Simulation summary

| compound | symmetry | case | functional | remark | work function [eV] | measured |
|---|---|---|---|---|---|---|
| (001) C$_3$NbTa$_2$ surface | Immm, #71 | 14.2 Å film | LDA | - | 4.2 | - |
| rock-salt LaSe | Fm-3m | (110) surface, 12.8 Å film | PBEsol | - | 2.5 | - |
| Hf$_2$S$_5$TeZr | Cm, #8 | two-dimensional (2D) nanosheet, 2 layers | PBE+D3(BJ) | doubtful | 5.2 | - |
| ZrGeSi | C2/c | (001) surface, 4.5 Å film | PBE | - | 3.6 | - |
| Ge$_2$S$_5$Sc$_2$ | - | bromine atom occupying a sulfur lattice site (next to 3 Sc) in a sheet, 1 in 20 | PBE | doubtful | 4.6 | - |
| MoGeSi | I4mm | (110) surface, 11.5 Å film | PBEsol | - | 4.3 | - |
| SbTh | - | (001)-cut slab, about 13 Å thick, with Bi for the outermost Sb | rev-vdW-DF2 | - | 3.9 | - |
| (010) MnNb surface | Cmmm, #65 | 13.4 Å film | PBEsol | - | 4.5 | - |
| (010) Hf$_3$P$_2$ surface | Pnma, #62 | 3.6 Å film | PBEsol | - | 3.5 | - |
| (100) Ag$_2$NiSn surface | P4/nmm, #129 | 4.2 Å film | PBEsol | - | 4.3 | - |
| (100) CoN$_3$Th$_2$ surface | Immm, #71 | 5.3 Å film | PBEsol | - | 3.7 | - |
| (11$\bar{2}$0) 211 MAX phase AlCV$_2$ surface | - | 7.2 Å film | r2SCAN | - | 3.8 | - |
| Au5Ag | - | (110) film, about 8 Å thick ({210} on the underlying cubic axes) | rev-vdW-DF2 | - | 5.1 | - |
| (001) Co surface | Fm$\bar{3}$m, #225 | 8.8 Å film | PBE | - | 4.6 | Co (fcc, Fm-3m): work function = 5 eV |
| OTi$_2$ | - | (10$\bar{1}$0)-cut slab, about 10 Å thick | PBE | - | 3.6 | - |
| (001) SSnTe surface | F$\bar{4}$3m, #216 | 5.6 Å film | PBE | - | 4.7 | - |
| (110) BC8 Ge surface | - | 10.0 Å film, hydrogen-capped | PBE | doubtful | 4.3 | - |
| LuNi2B2C | I4/mmm | (100) surface, 8.7 Å film | PBE | - | 4.3 | - |
| (001) rock-salt NZr surface | - | 9.1 Å film | LDA | - | 2.5 | NZr (Fm-3m): work function = 3.9 eV |
| HfZr3 | P-6m2 | (11-20) surface, 4.8 Å film | PBEsol | - | 3.4 | - |
| PbBi | - | (001) film, about 13 Å thick, with Sn for the outermost Pb | PBE | - | 4.3 | - |
| (0001) hcp Ag surface | P6$_3$/mmc, #194 | 12.0 Å film | PBE | - | 4.4 | Ag (Fm-3m): work function = 4.3 eV (bulk) |
| (10$\bar{1}$0) ReRu surface | P$\bar{3}$m1, #164 | 4.8 Å film | PBEsol | - | 5.0 | - |
| (110) AgSe surface | F$\bar{4}$3m, #216 | 10.3 Å film | PBEsol | - | 5.8 | - |